Ir(111), with a quarter layer of O in fcc hollows (2×2), surface Ir atom (bonded to 9 Ir, and to Br of the adsorbate; 1.2 Å below the adsorbate-free surface's top heavy atom; one of 4 alike) beside reacted SiBr4 (split into Br2Si (on Ir and O) and 2 × Br (on Ir)), coverage 0.98 per nm² by r²SCAN+rVV10 (remark: other products may be lower) => lower end of the Ir–Ir bond-length range 2.65 angstrom, longest Ir–Ir bond 2.78 angstrom, length of the Ir-Br bond to the adsorbed species 2.62 angstrom